DFT results

DFT (PBEsol) run on Ni3InSn2 [P6/mmm], -3% biaxial strain in the (0001) plane finished: softest optical mode frequency at q = 0 (negative if unstable) = 77.00 1/cm
PET-MAD-S 1.6+D3(BJ) (machine-learned potential) run on NaAsTe2 [R3m, #160] finished: softest optical mode frequency at q = 0 (negative if unstable) = 74.10 1/cm
r2SCAN meta-GGA run on ordered Hg0.5Cd0.5Se [Pmc21, #26] finished: softest optical mode frequency at q = 0 (negative if unstable) = 19.15 1/cm
r2SCAN meta-GGA run on ordered Ge0.25Si0.75C [P-4m2, #115], -1.5% uniaxial strain along [001] finished: softest optical mode frequency at q = 0 (negative if unstable) = 217.3 1/cm, average high-frequency dielectric constant = 6.766, direction-averaged n(0) = 2.601
r2SCAN+D4 run on SrO2 [Cmcm, #63] finished: softest optical mode frequency at q = 0 (negative if unstable) = 89.74 1/cm, average high-frequency dielectric constant = 2.674, direction-averaged n(0) = 1.635
MACE-MPA-0 (machine-learned potential) run on TaNbCo6Al4 [I4/mmm, #139] finished: softest optical mode frequency at q = 0 (negative if unstable) = 94.54 1/cm
HISS run on Ti5Si [R32, #155] finished: softest optical mode frequency at q = 0 (negative if unstable) = 125.5 1/cm
DFT (PBEsol) run on CaYZn4 [Immm] finished: softest optical mode frequency at q = 0 (negative if unstable) = -48.31 1/cm
r2SCAN meta-GGA run on Na2Ga2OSe3 [C2], +1% uniaxial strain along [010] finished: softest optical mode frequency at q = 0 (negative if unstable) = 62.14 1/cm, average high-frequency dielectric constant = 4.719, direction-averaged n(0) = 2.172
DFT (PBEsol) run on LiAuH2 [R-3m, #166] finished: softest optical mode frequency at q = 0 (negative if unstable) = 239.6 1/cm
PET-OMat-S (machine-learned potential) run on Fe3PtCo2 [Cmmm, #65] finished: softest optical mode frequency at q = 0 (negative if unstable) = 121.6 1/cm
DFT (PBEsol) run on SrB2SiO6 [R-3] finished: softest optical mode frequency at q = 0 (negative if unstable) = 135.3 1/cm, average high-frequency dielectric constant = 3.127, direction-averaged n(0) = 1.768, birefringence n∥ − n⊥ relative to the optic axis = -0.095
DFT-LDA run on TiIrBi [F-43m, #216] finished: softest optical mode frequency at q = 0 (negative if unstable) = 168.9 1/cm
r2SCAN meta-GGA run on ordered BaS0.2Se0.8 [Immm, #71], +0.8% uniaxial strain along [010] finished: softest optical mode frequency at q = 0 (negative if unstable) = 50.88 1/cm, average high-frequency dielectric constant = 4.668, direction-averaged n(0) = 2.160
HSE06 hybrid DFT run on Al3BN2P2 [P-4m2, #115] finished: softest optical mode frequency at q = 0 (negative if unstable) = 183.4 1/cm
DFT-LDA run on 1T-TaTe2 [P-3m1] finished: softest optical mode frequency at q = 0 (negative if unstable) = 116.2 1/cm
PET-MAD-S 1.6+D3(BJ) (machine-learned potential) run on TaP [I41md], -2.4% uniaxial strain along [110] finished: softest optical mode frequency at q = 0 (negative if unstable) = 134.7 1/cm
rVV10 run on In2ZrBr6 [P-3m1] finished: softest optical mode frequency at q = 0 (negative if unstable) = -34.31 1/cm
BEEF-vdW run on MoFeCoSi [F-43m, #216] finished: softest optical mode frequency at q = 0 (negative if unstable) = 220.7 1/cm
vdW-DF-C09 run on NiSnF6 [R-3], -3% uniaxial strain along [0001], other dimensions held (remark: doubtful: it relaxed to a cell whose proportions differ from the given one's by over 8%) finished: softest optical mode frequency at q = 0 (negative if unstable) = 128.8 1/cm
r2SCAN meta-GGA run on Ga2BP3 [Cmc21, #36], +0.75% uniaxial strain along [010] finished: softest optical mode frequency at q = 0 (negative if unstable) = 102.9 1/cm, average high-frequency dielectric constant = 9.748, direction-averaged n(0) = 3.122
SevenNet-l3i5 (machine-learned potential) run on HfAuMg2 [F-43m] finished: softest optical mode frequency at q = 0 (negative if unstable) = 61.83 1/cm
HSE06 hybrid DFT run on TaRuRhGa [F-43m, #216], on the lattice of ZrRuRhGa finished: softest optical mode frequency at q = 0 (negative if unstable) = 121.2 1/cm
BEEF-vdW run on TaRu2Cu [Fm-3m, #225] finished: softest optical mode frequency at q = 0 (negative if unstable) = 144.6 1/cm